DFT results

BiMgVO<sub>5</sub> (P2<sub>1</sub>/c, #14) / r²SCAN / E(VB) − E(VB−1) 0.00 eV
PuCoSn (P-62m, #189) / r²SCAN / average partial charge on plutonium by Bader partitioning 1.10 e / average partial charge on cobalt by Bader partitioning -0.71 e / average partial charge on tin by Bader partitioning -0.39 e
IrGe (Pnma, #62) / r²SCAN / elastic modulus c<sub>11</sub> 392 GPa / elastic modulus c<sub>12</sub> 161 GPa / elastic modulus c<sub>13</sub> 132 GPa / elastic modulus c<sub>22</sub> 189 GPa / elastic modulus c<sub>23</sub> 155 GPa / elastic modulus c<sub>33</sub> 264 GPa
K<sub>2</sub>PtPu<sub>3</sub>O<sub>12</sub> (P1, #1) / r²SCAN / saturation magnetization 0.072 T
ordered Ba<sub>0.5</sub>Ca<sub>0.5</sub>LaSe<sub>2</sub> (P2/m, #10) / r2SCAN+rVV10 / optical absorption per unit volume of a small spherical particle in water between 400 and 700 nm 9.0 μm²/μm³ / optical absorption per unit volume of a small spherical particle in water between 700 and 1350 nm 28 μm²/μm³
BaAu2BiSb (P21/m) / r2SCAN+rVV10 / shortest Au–Sb distance 2.67 Å / shortest Au–Bi distance 2.95 Å / shortest Ba–Au distance 3.37 Å
Pb<sub>2</sub>TiO<sub>4</sub> (Pnma, #62) / r2SCAN shifted to the HSE06 gap / n<sub>a</sub>(589 nm) 2.24 / refractive index at 589 nm for light polarized along b 2.27 / refractive index for 589 nm light polarised parallel to the c-axis 2.32
LiAgO2 (P42/mmc) / r2SCAN + spin-orbit coupling / SOC-induced valence-band spin splitting 0.00 meV / k-linear spin-splitting coefficient of the valence band 0.00 eV Å / conduction-band spin splitting 0.00 meV / spin-splitting parameter α of the conduction band 0.00 eV Å